Computed values

Within SCAN, SrPbNiWO<sub>6</sub> in F-43m (remark: doubtful: the cell and its end members may not have kept one structure) is found to have a mixing enthalpy with respect to Fm-3m Pb<sub>2</sub>NiWO<sub>6</sub> and Fm-3m Sr<sub>2</sub>NiWO<sub>6</sub> of -1.289 meV/atom.